Task: estimate the SevenNet-l3i5 (machine-learned potential) result for cubic Cs2 Cu1 F6 Pb1 (Fm-3m).
Answer: volume 18.7 Å³ per atom

Task: estimate the PET-MAD-S 1.6 (machine-learned potential) result for monoclinic Ag1 Br1 H1 I1 (Pm).
Answer: volume 29.1 Å³ per atom

Task: estimate the PET-MAD-S 1.6 (machine-learned potential) result for monoclinic Ca1 Li1 Lu1 S3 (C2/m).
Answer: volume 20.5 Å³ per atom

Task: estimate the DFT-HSE06 result for trigonal C1 Hf6 N1 O1 (P312) (-3% uniaxial deformation along [1-100]).
Answer: volume 15.4 Å³ per atom

Q: What does MS-B86bl give for orthorhombic Ca1 O8 Se1 Zr2 (Cmmm)?
A: The volume is 12.5 Å³ per atom.

Task: estimate the DFT-PBEsol result for monoclinic ordered Mg0.5Cd0.5Te0.5S0.5 (Pm).
Answer: volume 28.3 Å³ per atom

Q: What does DFT-r2SCAN give for tetragonal Mn1 S4 Sn1 Tl2 (I-42m)?
A: The volume is 25.5 Å³ per atom.

Q: What does DFT-r2SCAN give for trigonal Al3 In3 P2 Sb4 (P3m1)?
A: The volume is 29.1 Å³ per atom.

Q: What does DFT-r2SCAN give for tetragonal Ir1 Mg4 Mn1 (I422)?
A: The volume is 19.2 Å³ per atom.

Q: What does BEEF-vdW give for orthorhombic Al1 Cd4 (Immm)?
A: The volume is 22.4 Å³ per atom.

Task: estimate the GFN1-xTB (tight binding) result for tetragonal Al2 As2 In1 P1 (I-4m2) (at 2 GPa).
Answer: volume 22.6 Å³ per atom

Q: What does DFT-r2SCAN give for YZrTaO6 (P42nm)?
A: The volume is 13.0 Å³ per atom.